Computed values

CsAuO in I4/mmm, tetragonal by r2SCAN+rVV10 -> average Bader charge of Cs 0.82 e, average Bader charge of Au 0.23 e, average Bader charge of O -1.05 e
RbSrRu2O8 in C2/m, monoclinic by r2SCAN meta-GGA -> average Bader charge of Rb 0.91 e, average Bader charge of Sr 1.70 e, average Bader charge of Ru 2.19 e, average Bader charge of O -0.87 e